First-principles data

gas-phase dissociative electron attachment e⁻ + MoOCl(NMe2) → MoOCl⁻ + NMe2
functional: CCSD(T)//ωB97X-D3(BJ)
remark: not checked against measurements; some of this molecule's thresholds have a large triples correction; a ground state's spin is unsure
thermochemical threshold E_th(0 K): 1.89 eV

low-density a-InGaZnO₄ (ρ = 5.24 g/cm³), O atom (bonded to 2 In and 2 Zn; 3.19 Å from the defect) at interstitial H (charge +1; as a hydroxyl; nearest metals In at 2.6 Å, Zn at 2.6 Å, Ga at 2.7 Å, In at 2.8 Å and Zn at 2.8 Å)
functional: r²SCAN
remark: not checked against measurements; a learned potential made the glass; without the cell's charged background, about 0.2 eV higher per unit of positive charge; with the core hole its sign may differ
O 1s XPS binding energy shift (initial-state approximation) referenced to the mean of all O sites in the defect-free film: 0.08 eV
initial-state contribution to the O 1s binding energy shift, referenced to the same atom with no defect present: 0.38 eV

aluminium nitride, N interstitial, charge +1, spin 1, about Cs symmetry, nucleus: Al with 4 N at 1.84 to 1.90 Å, 1.9 Å from the atom with the most spin
functional: r2SCAN on HSE06 geometries
e²qQ/h of ²⁷Al: 12.3 MHz
net spin within the atom's Voronoi cell: 0.027 electrons

the reactant complex of the gas-phase protolysis Al(CH3CH(CH3)O)(CH3)2 + HCl → Al(CH3)2Cl + CH3CH(CH3)OH, singlet
functional: ωB97M-V//ωB97X-D3(BJ)
remark: not checked against measurements
H − H(separated reactants) at 298 K: -32.0 kJ mol⁻¹

β-trisilicon tetranitride, Os substitutional on Si, net spin 1 μB at charge -1 and 0 μB at charge -2, in a metastable form at charge -2
functional: DD-r2SCAN
remark: one charge is never the lowest (negative U); a lower electronic state was found; such values missed their lab check
reorganisation energy λ for q = -1, starting at the q = -2 equilibrium geometry: 0.83 eV
S_HR in charge state -1, from the geometry of charge state -2: 23
effective phonon energy ħΩ in charge state -1, along the -1/-2 configuration coordinate: 29 meV
reorganisation energy λ for q = -2, starting at the q = -1 equilibrium geometry: 0.78 eV
S_HR in charge state -2, from the geometry of charge state -1: 21
effective phonon energy ħΩ in charge state -2, along the -1/-2 configuration coordinate: 29 meV

gas-phase reaction Ir(acac)(CO)2 → Ir(acac)(CO) + CO, acac: acetylacetonate
functional: a collision-limit estimate on PBE0-D3(BJ) with Lindemann falloff
remark: not checked against measurements
common logarithm of an upper bound to k in s⁻¹ at 300 °C, N₂ bath gas at 100 Pa: -9.0

amorphous In-Ga-Zn oxide (In:Ga:Zn = 2:1:1), O atom (bonded to 3 In and 1 Zn at 2.12 to 2.37 Å), defect-free, quenched sample 5
functional: r2SCAN with semicore states
remark: such values missed their lab check; a learned potential made the glass
electric quadrupole coupling constant C_Q of the O-17 nucleus: -3.13 MHz

amorphous Ga₂O₃ (a-Ga₂O₃), O atom (neighbours Ga at 1.84 Å (which has 3 O), Ga at 1.88 Å (5 O), Ga at 1.98 Å (3 O); 2.39 Å from the defect) at an O vacancy holding one H (charge 0; as H on metal; the missing O was bonded to 3 Ga; nearest metals Ga at 2.2 Å, Ga at 2.4 Å, Ga at 2.6 Å, Ga at 3.1 Å and Ga at 3.3 Å)
functional: LAK on r2SCAN geometries
remark: not checked against measurements; a learned potential made the glass; this form is never the stable one in HSE06
oxygen-17 isotropic hyperfine coupling (HFC): -89.0 MHz
¹⁷O hyperfine coupling A_xx (smallest-magnitude principal value): -79.0 MHz
intermediate-magnitude ¹⁷O A-tensor principal component: -79.0 MHz
largest-magnitude principal value of the ¹⁷O hyperfine tensor: -109 MHz